Computed values

Formula, Symmetry, System, Theory, Remark, Result
CaMnO3, Pnma, -, DFT-r2SCAN, -, crystallographic density D_x 4.64 g/cm3; energy relative to the most stable decomposition products 5 meV atom⁻¹; cohesion energy 5.39 eV per atom
NbPO2N2, I4_1md, temperature: 300, DFT-r2SCAN, -, "r2SCAN-BTE phonon thermal conductivity at 300 K, maximised over all directions 23.29 W/m-K; mean κ_lat at 300 K with no phonon–isotope scattering (r2SCAN phonon BTE) 20.14 W/m-K; proportion of heat-carrying phonon scattering due to four-phonon interactions in an r2SCAN BTE calculation at 300 K 3.0 %; phonon mean free path at 50% cumulative lattice thermal conductivity at 300 K (BTE, r2SCAN) 64.2 nm; phononic thermal conductivity κ_ph parallel to the crystallographic a axis at 300 K from the BTE at the r2SCAN level 18.52 W/m-K; r2SCAN lattice thermal conductivity κ_L in the b direction at 300 K from the phonon Boltzmann equation 18.52 W/m-K"
Cr2SiO5, P-1, -, DFT-r2SCAN, the crystal is unstable, energy released on reaction with ice 0.32 eV per molecule
Zr2TiS3Cl3, P2/c, -, r2SCAN+rVV10, -, net spin moment 0.0 Bohr magnetons per atom